Relaxed structures from a DFT study of Co on W's site at the 1/2⟨111⟩ edge dislocation in W (Im-3m)

They can include metastable forms and reference structures, such as a clean host or a free molecule. Learned potentials proposed many of the starting structures, and made any amorphous part.

The defect in the dipole's cell (CoW608), relaxed in PBEsol with the first 429 atoms held:
609
Lattice="39.8148 0 0 0.4843 31.2347 -2.5757 0 0 7.7272" pbc="T T T"
W 0.711 15.689 -1.291
W 3.355 15.82 -1.294
W 16.659 15.759 -1.286
W 6.01 15.929 -1.294
W 14.012 15.882 -1.284
W 8.679 15.984 -1.291
W 11.351 15.967 -1.287
W 0.592 20.234 -1.29
W 3.272 20.339 -1.292
W 16.762 20.297 -1.286
W 5.967 20.417 -1.292
W 11.377 20.444 -1.288
W 14.076 20.389 -1.286
W 8.672 20.455 -1.29
W 0.388 24.712 -1.285
W 3.152 24.807 -1.289
W 16.925 24.777 -1.291
W 5.909 24.88 -1.291
W 8.663 24.918 -1.29
W 11.415 24.911 -1.289
W 14.168 24.861 -1.289
W 19.92 29.047 -1.291
W 37.164 28.962 -1.287
W 40.011 29.091 -1.287
W 3.028 29.21 -1.289
W 17.08 29.177 -1.29
W 5.849 29.31 -1.29
W 14.257 29.289 -1.29
W 8.653 29.368 -1.291
W 11.45 29.361 -1.29
W 5.374 9.097 -0.057
W 7.901 9.272 -0.063
W 0.574 0.068 -0.001
W 17.627 0.074 -0.002
W 3.426 0.197 -0.001
W 14.772 0.211 -0.003
W 6.273 0.311 -0.003
W 11.928 0.324 0
W 9.102 0.365 -0.002
W 26.237 4.12 -0.001
W 29.012 4.095 0
W 31.789 4.123 0.001
W 23.455 4.192 0
W 34.573 4.195 0
W 20.657 4.295 0.002
W 37.372 4.295 -0.003
W 0.37 4.408 -0.006
W 17.84 4.415 0.005
W 3.21 4.536 -0.01
W 14.991 4.553 0.006
W 6.105 4.687 -0.01
W 12.079 4.715 -0.001
W 9.093 4.819 0
W 23.569 8.638 -0.002
W 26.292 8.576 -0.002
W 29.019 8.553 -0.001
W 31.748 8.574 0.001
W 34.474 8.634 0.002
W 20.855 8.729 0.001
W 37.193 8.722 -0.002
W 18.154 8.838 0.008
W 39.901 8.827 -0.008
W 2.76 8.949 -0.023
W 15.489 8.968 0.026
W 10.375 9.293 0.041
W 37.052 13.234 0.002
W 21.007 13.252 -0.003
W 18.364 13.384 -0.001
W 39.701 13.363 0
W 2.523 13.502 -0.004
W 15.731 13.528 0.002
W 5.157 13.643 -0.005
W 7.801 13.742 -0.004
W 13.098 13.666 0.002
W 10.452 13.753 0
W 39.592 17.923 -0.003
W 2.43 18.047 -0.005
W 5.097 18.148 -0.005
W 15.82 18.071 0.002
W 7.779 18.21 -0.003
W 10.468 18.217 0
W 13.151 18.166 0.002
W 39.41 22.452 0.003
W 2.308 22.552 -0.002
W 5.031 22.632 -0.004
W 15.933 22.578 -0.001
W 7.758 22.681 -0.003
W 10.486 22.687 -0.001
W 13.212 22.651 0
W 39.164 26.873 0.003
W 2.158 26.983 0
W 16.072 27.02 -0.002
W 4.952 27.076 -0.002
W 7.733 27.134 -0.003
W 10.508 27.145 -0.002
W 13.285 27.104 -0.001
W 21.919 31.124 0
W 36.119 31.087 -0.002
W 38.972 31.217 -0.001
W 12.895 9.13 0.063
W 7.845 6.914 1.249
W 25.276 1.925 1.288
W 28.078 1.872 1.288
W 30.875 1.887 1.288
W 22.458 2.027 1.288
W 33.685 1.962 1.288
W 36.509 2.071 1.286
W 19.623 2.152 1.289
W 39.346 2.193 1.285
W 2.385 2.325 1.284
W 16.77 2.29 1.288
W 13.895 2.44 1.286
W 5.261 2.468 1.286
W 8.141 2.579 1.282
W 11.014 2.568 1.288
W 28.098 6.325 1.287
W 30.85 6.332 1.288
W 22.591 6.436 1.289
W 25.346 6.362 1.287
W 33.605 6.383 1.288
W 19.829 6.534 1.292
W 36.365 6.465 1.286
W 17.058 6.646 1.3
W 39.13 6.564 1.281
W 2.091 6.674 1.271
W 4.908 6.789 1.259
W 14.248 6.765 1.31
W 11.331 6.902 1.325
W 25.418 10.831 1.284
W 28.12 10.79 1.286
W 30.826 10.796 1.288
W 33.528 10.847 1.29
W 22.728 10.913 1.284
W 36.219 10.936 1.29
W 20.054 11.022 1.287
W 38.894 11.047 1.287
W 17.401 11.149 1.293
W 1.731 11.175 1.279
W 4.355 11.326 1.27
W 14.775 11.3 1.302
W 6.958 11.479 1.267
W 9.565 11.543 1.288
W 12.173 11.461 1.306
W 38.766 15.598 1.287
W 1.592 15.734 1.284
W 17.539 15.714 1.289
W 14.896 15.844 1.292
W 4.239 15.86 1.281
W 12.24 15.945 1.29
W 6.899 15.955 1.283
W 9.57 15.986 1.287
W 1.483 20.271 1.284
W 4.169 20.369 1.283
W 6.868 20.435 1.285
W 12.278 20.431 1.289
W 14.973 20.361 1.29
W 9.574 20.457 1.287
W 1.309 24.746 1.289
W 4.072 24.835 1.286
W 15.086 24.836 1.286
W 6.828 24.898 1.285
W 9.58 24.921 1.286
W 12.332 24.899 1.287
W 38.115 29.006 1.289
W 1.141 29.131 1.288
W 18.025 29.135 1.285
W 3.97 29.246 1.286
W 6.786 29.336 1.285
W 12.383 29.343 1.285
W 15.196 29.255 1.286
W 9.586 29.374 1.285
W 3.644 8.994 2.544
W 6.228 9.16 2.504
W 8.746 9.3 2.54
W 18.579 0.028 2.575
W 1.525 0.112 2.575
W 4.377 0.238 2.574
W 15.724 0.166 2.573
W 7.218 0.338 2.571
W 12.874 0.291 2.574
W 10.042 0.362 2.574
W 27.163 4.106 2.575
W 29.937 4.099 2.576
W 32.716 4.143 2.576
W 24.384 4.164 2.575
W 35.505 4.226 2.575
W 21.591 4.258 2.577
W 38.308 4.331 2.572
W 1.313 4.449 2.568
W 18.781 4.373 2.579
W 15.946 4.505 2.583
W 4.167 4.583 2.566
W 7.089 4.737 2.574
W 13.058 4.661 2.581
W 10.076 4.81 2.566
W 24.476 8.614 2.573
W 27.2 8.563 2.574
W 29.928 8.555 2.576
W 32.656 8.59 2.577
W 21.758 8.696 2.575
W 35.381 8.661 2.577
W 19.052 8.8 2.581
W 38.098 8.755 2.572
W 0.982 8.865 2.564
W 16.375 8.921 2.593
W 13.754 9.07 2.625
W 11.222 9.255 2.642
W 35.28 13.158 2.579
W 19.244 13.339 2.574
W 37.936 13.276 2.577
W 0.766 13.408 2.574
W 16.608 13.479 2.577
W 3.401 13.55 2.571
W 13.976 13.623 2.578
W 6.037 13.683 2.571
W 11.336 13.732 2.577
W 8.685 13.758 2.573
W 0.66 17.966 2.572
W 16.705 18.033 2.577
W 3.317 18.084 2.57
W 14.043 18.138 2.578
W 5.99 18.174 2.571
W 8.675 18.219 2.573
W 11.364 18.205 2.576
W 0.498 22.487 2.577
W 16.838 22.548 2.574
W 3.215 22.581 2.572
W 14.12 22.63 2.576
W 5.939 22.653 2.572
W 8.667 22.688 2.573
W 11.395 22.68 2.575
W 40.102 26.911 2.577
W 3.09 27.016 2.574
W 17.005 26.986 2.572
W 5.88 27.1 2.573
W 8.658 27.144 2.573
W 11.433 27.137 2.574
W 14.212 27.08 2.574
W 34.218 31.004 2.575
W 37.07 31.13 2.574
W 20.015 31.216 2.575
W 3.022 6.712 3.841
W 5.87 6.835 3.829
W 5.223 11.382 3.842
W 7.826 11.514 3.846
W 26.212 1.9 3.864
W 29.01 1.869 3.864
W 31.81 1.906 3.864
W 23.399 1.989 3.863
W 34.625 1.996 3.863
W 20.57 2.109 3.864
W 37.454 2.111 3.861
W 0.48 2.236 3.86
W 17.724 2.243 3.864
W 3.342 2.372 3.86
W 14.856 2.39 3.862
W 6.223 2.512 3.862
W 11.973 2.532 3.86
W 9.099 2.584 3.859
W 26.263 6.345 3.862
W 29.015 6.322 3.863
W 31.768 6.345 3.864
W 23.51 6.408 3.863
W 34.524 6.407 3.863
W 20.75 6.499 3.866
W 37.286 6.497 3.86
W 0.238 6.599 3.854
W 17.984 6.607 3.872
W 15.193 6.724 3.884
W 8.96 6.919 3.85
W 12.319 6.864 3.899
W 26.318 10.813 3.861
W 29.022 10.786 3.862
W 31.728 10.808 3.864
W 23.624 10.882 3.859
W 34.427 10.874 3.866
W 20.943 10.983 3.861
W 37.113 10.971 3.865
W 18.283 11.105 3.866
W 39.78 11.088 3.86
W 2.609 11.222 3.852
W 15.648 11.246 3.874
W 13.041 11.413 3.883
W 10.437 11.53 3.874
W 39.646 15.643 3.862
W 18.419 15.668 3.863
W 2.473 15.778 3.858
W 15.778 15.802 3.867
W 5.124 15.897 3.857
W 13.127 15.916 3.867
W 7.788 15.974 3.86
W 10.46 15.981 3.864
W 39.518 20.195 3.863
W 2.377 20.306 3.859
W 15.868 20.331 3.865
W 5.068 20.395 3.859
W 7.77 20.447 3.861
W 13.178 20.412 3.865
W 10.476 20.453 3.863
W 39.28 24.678 3.868
W 2.231 24.778 3.863
W 16.005 24.808 3.861
W 4.99 24.859 3.861
W 7.746 24.911 3.861
W 10.498 24.919 3.862
W 13.25 24.882 3.862
W 39.063 29.049 3.864
W 18.971 29.092 3.86
W 2.086 29.171 3.863
W 16.137 29.217 3.861
W 4.91 29.28 3.861
W 13.319 29.319 3.861
W 7.72 29.356 3.861
W 10.518 29.371 3.861
W 16.676 0.12 5.149
W 5.325 0.277 5.149
W 13.822 0.253 5.149
W 8.161 0.356 5.148
W 36.438 4.259 5.149
W 39.246 4.369 5.146
W 2.259 4.491 5.142
W 5.133 4.634 5.141
W 11.078 4.768 5.137
W 25.384 8.593 5.149
W 39.001 8.79 5.146
W 1.873 8.905 5.135
W 4.513 9.043 5.108
W 7.064 9.223 5.073
W 20.125 13.295 5.148
W 1.645 13.455 5.149
W 4.278 13.598 5.146
W 6.918 13.717 5.147
W 38.711 17.879 5.149
W 1.544 18.008 5.147
W 4.206 18.118 5.146
W 6.884 18.195 5.147
W 4.122 22.608 5.147
W 6.848 22.669 5.148
W 17.939 26.949 5.147
W 6.806 27.119 5.148
W 9.583 27.148 5.149
W 15.141 27.052 5.149
W 39.438 0.025 5.15
W 2.475 0.155 5.151
W 10.984 0.347 5.151
W 25.311 4.14 5.151
W 28.088 4.098 5.151
W 30.863 4.108 5.152
W 22.524 4.224 5.152
W 33.644 4.167 5.151
W 19.72 4.334 5.154
W 16.896 4.459 5.158
W 14.028 4.606 5.156
W 8.095 4.783 5.159
W 28.11 8.556 5.15
W 30.838 8.562 5.152
W 33.565 8.611 5.153
W 22.663 8.666 5.15
W 36.287 8.69 5.151
W 19.952 8.763 5.154
W 17.263 8.878 5.163
W 14.616 9.017 5.187
W 12.057 9.2 5.225
W 9.556 9.3 5.156
W 36.167 13.195 5.154
W 38.819 13.319 5.152
W 17.486 13.431 5.151
W 14.854 13.577 5.154
W 12.218 13.703 5.154
W 9.568 13.762 5.15
W 17.589 17.992 5.153
W 14.932 18.106 5.154
W 9.572 18.221 5.15
W 12.259 18.189 5.153
W 1.403 22.52 5.151
W 15.027 22.606 5.151
W 9.577 22.69 5.15
W 12.304 22.668 5.151
W 38.225 26.834 5.155
W 1.223 26.947 5.152
W 4.022 27.047 5.15
W 12.358 27.123 5.15
W 35.168 31.045 5.15
W 20.968 31.17 5.151
W 38.021 31.173 5.15
W 27.145 1.883 6.44
W 29.943 1.875 6.44
W 32.746 1.932 6.439
W 24.338 1.955 6.439
W 35.567 2.032 6.438
W 21.515 2.067 6.44
W 18.675 2.197 6.44
W 38.399 2.151 6.436
W 1.431 2.28 6.436
W 15.814 2.339 6.439
W 4.301 2.42 6.437
W 12.933 2.49 6.436
W 7.182 2.55 6.436
W 10.057 2.582 6.439
W 27.181 6.332 6.438
W 29.933 6.325 6.439
W 24.428 6.383 6.439
W 32.686 6.362 6.44
W 35.444 6.435 6.438
W 21.671 6.467 6.441
W 38.208 6.53 6.435
W 1.163 6.636 6.426
W 18.907 6.569 6.446
W 3.961 6.749 6.413
W 6.849 6.882 6.393
W 27.219 10.799 6.437
W 29.924 10.788 6.439
W 32.629 10.825 6.441
W 21.835 10.947 6.436
W 24.52 10.855 6.435
W 35.324 10.903 6.442
W 38.005 11.008 6.439
W 0.849 11.131 6.433
W 19.167 11.063 6.44
W 16.523 11.196 6.447
W 3.483 11.273 6.424
W 6.089 11.435 6.417
W 8.694 11.537 6.429
W 37.886 15.553 6.44
W 16.128 6.685 6.456
W 13.293 6.811 6.466
W 10.273 6.922 6.451
W 13.906 11.357 6.457
W 11.304 11.501 6.455
W 27.277 19.743 -1.298
W 29.865 19.73 -1.285
W 32.467 19.845 -1.269
W 24.685 19.881 -1.317
W 22.072 20.048 -1.301
W 35.088 19.987 -1.274
W 37.735 20.115 -1.284
W 19.429 20.183 -1.292
W 28.61 24.219 -1.32
W 25.338 24.402 -1.331
W 34.639 24.495 -1.263
W 22.485 24.555 -1.308
W 37.431 24.603 -1.277
W 19.695 24.675 -1.298
W 28.55 28.643 -1.286
W 25.686 28.727 -1.291
W 31.422 28.701 -1.286
W 34.304 28.831 -1.286
W 22.797 28.894 -1.289
W 31.778 24.385 -1.239
W 26.521 22.016 -0.123
W 29.026 13.025 0
W 23.664 13.137 -0.005
W 26.338 13.053 -0.004
W 31.712 13.052 0.002
W 34.389 13.13 0.003
W 26.37 17.527 -0.003
W 29.021 17.489 -0.001
W 31.666 17.547 0.002
W 23.737 17.664 -0.007
W 34.304 17.663 0.005
W 21.108 17.812 -0.004
W 36.943 17.795 0.001
W 18.471 17.949 0.001
W 28.974 21.941 0.022
W 23.978 22.218 -0.047
W 34.045 22.214 0.035
W 36.706 22.34 0.014
W 21.335 22.366 -0.017
W 18.648 22.482 -0.006
W 27.572 26.413 -0.003
W 30.532 26.463 -0.004
W 24.604 26.612 -0.005
W 33.481 26.623 0.011
W 21.716 26.78 -0.009
W 36.342 26.752 0.009
W 18.881 26.91 -0.005
W 27.613 30.885 -0.001
W 30.434 30.886 0.003
W 24.781 30.98 -0.002
W 33.271 30.97 0.001
W 31.47 22.049 0.08
W 25.468 15.325 1.282
W 28.135 15.258 1.286
W 30.807 15.279 1.291
W 22.816 15.439 1.283
W 33.469 15.357 1.292
W 36.12 15.472 1.29
W 20.177 15.575 1.285
W 28.143 19.701 1.285
W 25.544 19.819 1.265
W 30.741 19.754 1.312
W 33.344 19.885 1.31
W 22.944 19.992 1.271
W 35.969 20.031 1.298
W 20.312 20.14 1.282
W 38.623 20.156 1.29
W 17.654 20.262 1.288
W 26.331 24.338 1.253
W 29.766 24.296 1.328
W 32.746 24.422 1.322
W 23.428 24.513 1.263
W 35.576 24.531 1.309
W 20.622 24.637 1.275
W 38.357 24.64 1.296
W 17.849 24.746 1.283
W 29.503 28.646 1.292
W 26.645 28.684 1.283
W 32.379 28.739 1.287
W 23.763 28.835 1.288
W 35.26 28.876 1.29
W 20.881 28.997 1.286
W 27.339 21.952 2.508
W 24.836 22.156 2.52
W 27.234 13.039 2.572
W 29.923 13.026 2.577
W 24.554 13.104 2.571
W 32.606 13.074 2.579
W 21.891 13.211 2.571
W 27.255 17.509 2.575
W 29.907 17.488 2.577
W 24.617 17.618 2.574
W 32.547 17.582 2.582
W 35.184 17.707 2.581
W 21.986 17.763 2.571
W 37.824 17.839 2.576
W 19.352 17.905 2.576
W 32.308 22.116 2.645
W 22.224 22.321 2.554
W 34.923 22.257 2.605
W 19.547 22.447 2.569
W 37.601 22.376 2.587
W 28.554 26.397 2.58
W 25.597 26.534 2.577
W 31.537 26.526 2.58
W 22.67 26.729 2.567
W 34.441 26.669 2.588
W 37.286 26.793 2.582
W 19.822 26.869 2.57
W 25.729 30.94 2.573
W 28.555 30.873 2.576
W 31.378 30.907 2.578
W 22.879 31.07 2.575
W 29.784 21.956 2.694
W 23.819 19.942 3.848
W 24.376 24.469 3.833
W 21.552 24.598 3.848
W 26.355 15.295 3.86
W 29.025 15.259 3.864
W 31.696 15.298 3.868
W 23.698 15.397 3.857
W 34.353 15.394 3.868
W 21.056 15.529 3.86
W 37.001 15.514 3.865
W 29.008 19.712 3.87
W 26.422 19.783 3.86
W 31.603 19.797 3.896
W 34.212 19.941 3.883
W 21.195 20.095 3.855
W 36.851 20.074 3.872
W 18.544 20.223 3.863
W 27.403 24.226 3.876
W 30.821 24.34 3.918
W 33.702 24.461 3.894
W 36.506 24.567 3.88
W 18.772 24.711 3.857
W 27.597 28.656 3.86
W 30.461 28.664 3.868
W 24.723 28.781 3.862
W 33.343 28.785 3.864
W 21.837 28.946 3.862
W 36.216 28.92 3.866
W 25.446 13.077 5.147
W 22.776 13.171 5.147
W 25.494 17.572 5.148
W 22.862 17.712 5.146
Co 28.141 21.762 5.131
W 25.757 22.125 5.063
W 23.128 22.275 5.118
W 20.452 22.408 5.14
W 17.745 22.516 5.148
W 29.545 26.419 5.146
W 23.635 26.674 5.144
W 20.767 26.826 5.145
W 26.673 30.909 5.149
W 28.13 13.027 5.15
W 30.818 13.037 5.153
W 33.499 13.099 5.154
W 28.137 17.491 5.151
W 30.787 17.514 5.154
W 33.427 17.62 5.157
W 36.063 17.751 5.155
W 20.231 17.86 5.15
W 30.529 22.044 5.246
W 33.136 22.175 5.203
W 35.8 22.301 5.172
W 38.501 22.413 5.158
W 26.579 26.47 5.152
W 32.514 26.576 5.165
W 35.393 26.711 5.162
W 29.493 30.875 5.154
W 32.323 30.935 5.153
W 23.832 31.023 5.151
W 27.245 15.275 6.436
W 29.917 15.264 6.442
W 32.583 15.326 6.445
W 24.581 15.356 6.433
W 35.237 15.431 6.443
W 21.936 15.484 6.435
W 19.297 15.621 6.438
